| formula | space group | system | functional | remark | result |
|---|---|---|---|---|---|
| V2O | P-3m1 | - | r2SCAN | - | atomic volume 10.4 Å³ per atom |
| hexagonal PtZn3 | P-6m2 | - | MACE-MPA-0 (machine-learned potential) | without LO-TO splitting | highest Γ-point phonon frequency 178 1/cm |
| rhombohedral Pb2Sn2S3Se | R-3m | uniaxial strain ε = -1.5% along [0001] | MACE-MPA-0 (machine-learned potential) | - | atomic volume 26.7 Å³ per atom |
| cubic Sr7MgSi4 | P-43m | - | PBEsol | - | formation energy per atom -0.29 eV/atom |
| tetragonal TaCuGe | P4/nmm | - | OFR2 | doubtful: it includes the strain energy of another functional's geometry | formation energy per atom -0.20 eV/atom |
| orthorhombic Li9BiSb2 | Immm | - | PET-OMAD-S (machine-learned potential) | - | GH 21.40 GPa; VRH Young's modulus 52.22 GPa; maximum zone-centre vibrational frequency of the computational cell 397.0 1/cm; alloy formation enthalpy from the Fm-3m parent compounds Li3Sb and Li3Bi 1.339 meV/atom; ν_VRH 0.220; longitudinal sound speed in the polycrystalline material 3.824 km s⁻¹ |
| monoclinic AgHg2ScSe3S | Cm | - | MS0 | doubtful | harmonic mean of the directional hole effective masses 0.653 m0 |
| tetragonal IrNi | P4/mmm | - | PBEsol | - | unit-cell parameter a 2.636 Å; c-axis lattice parameter 3.539 Å; ρ 16.95 g cm⁻³; avg. NN distance rNN 2.570 Å |
| orthorhombic AlHBr | Immm | constrained to the TlHBr lattice | HISS | - | theoretical bandgap energy 2.67 eV |
| Sc3SeTe2 | Immm | - | MACE-MPA-0 (machine-learned potential) | without LO-TO splitting | highest Γ-point phonon frequency 244 1/cm |
| CdI2-type hafnium(IV) selenide | - | [1-100]–[11-20] shear strain: +5.4% | rev-vdW-DF2 | - | strain energy 10.81 meV/atom; shear stress component 2.560 GPa |
| orthorhombic copper antimony diselenide (CuSbSe2) | Pnma | constrained to the CuSbS2 lattice | r2SCAN | - | avg. NN distance rNN 2.389 Å; average Se-site bond length (first coordination sphere) 2.380 Å |